First-principles data

Cs2PbCl4Br2 (I4/mmm)
functional: PET-MAD-S 1.6 (machine-learned potential)
lowest optical phonon frequency at Γ (imaginary shown as negative): 23.94 cm-1

orthorhombic ordered Hf₂Se₀.₅S₀.₅ (Amm2)
functional: DFT-PBEsol
DOS within ~0.4 eV of EF: 0.456 states/eV per atom

SrBiAsO6 (P312)
functional: BLYP
volume: 15.4 Å³ per atom

tetragonal CsClF (I4/mmm)
functional: HSE06+BSE
binding energy of the first direct exciton: 3.359 eV
energy of the lowest optically active exciton: 3.799 eV